| Compound | Space group | Case | Functional | Formation energy [eV] |
|---|---|---|---|---|
| β-SiZr | Cmcm | neutral native silicon interstitial (Siᵢ), 24-atom cell, Si-rich | PET-OMat-S (machine-learned potential) | 4.02 |
| ordered Hf₀.₇₅Zr₀.₂₅Se₂ | P2/m | neutral missing hafnium atom (V_Hf) (site 3 of 3), 24-atom cell, from the pure elements | PBE+D3(BJ) | 7.03 |
| gold lead phosphide Au₂PbP₂ | Cmcm | neutral phosphorus antisite on the gold site (P_Au) (3-fold site), 30-atom cell, from the pure elements | PET-OMAD-S (machine-learned potential) | 0.91 |
| CuPt-ordered GaP₀.₅As₀.₅ | - | neutral phosphorus antisite on the arsenic site (P_As), 28-atom cell, from the pure elements | DFT-PBE | -0.18 |